DFT results

We ran r2SCAN on ThPtIn (space group Pnma) and found that its K0 is 110 GPa. When CoO(OH) (space group Cm) is calculated with r2SCAN+U, the K0 is 192 GPa.